At the DFT (r2SCAN) level, Si substituting for Ti at the Σ5 (210)[001] symmetric tilt grain boundary in rock-salt TiN (ground-state solute position, one solute per 0.80 nm² of boundary) shows a distance from the Si solute to the nearest N atom of 1.74 Å, a Q<sub>Bader</sub>(Si solute) of 0.91 e and an atomic volume of the Si solute (Voronoi) of 14.1 Å^3.